Computed values

## TiTaN2 [I41/amd], F migration by the interstitial mechanism
DFT (r2SCAN) results
remark: not checked against measurements; the real crystal is probably full of vacancies, unlike this ideal one
classical (001) in-plane migration barrier (no ZPE): 1.03 eV
ZPE-corrected diffusion barrier in the (001) plane: 1.02 eV

## α-cristobalite SiO2(101) surface with 4.9 single silanol groups per nm², C atom (in a molecule with no bond to the surface; bonded to 3 H and C; one of 3 alike) of intact adsorbed Sb(OEt)3, coverage 0.61 per nm²
r2SCAN ΔSCF on r2SCAN+rVV10 geometries results
remark: its lab check passed, but had no case like this; less sure, as electrons probably drifted into a level that the hole pulls down
C 1s binding energy (referenced to the vacuum level of the adsorbate-free surface, calibrated to one measured line): 290.45 eV

## bilayer of α-In2Se3-type Ga2Te3 (fourfold side down) on α-In2Se3-type Ga2Te3 (fourfold side up) in AcBbA BaAcB stacking, sites lettered from the bottom, anions in capitals
r2SCAN+rVV10 results
remark: not checked against measurements; a layer's own planes slip at some shifts, so it may keep its form only by symmetry
vertical distance between the nearest atomic planes of adjacent layers: 3.558 Å
wavenumber of the rigid-layer shear mode: 10.2 cm-1
wavenumber of the rigid-layer breathing mode: 18.8 cm-1

## cubic diamond (carbon), Gd on a lattice site (GdC), neutral, 1 unpaired electron, 1e20 defects/cm³, 300 K, relaxation-time approximation
r2SCAN + T-matrix and Boltzmann transport results
remark: this method missed its lab check; leaves out scattering by the defect's spin or reorientation; the force constants are rough; its structure depends on the supercell's size
phonon frequency at 50% thermal conductivity accumulation: 14 THz
phonon mean free path (MFP) at which cumulative κ reaches 50% of the total: 78 nm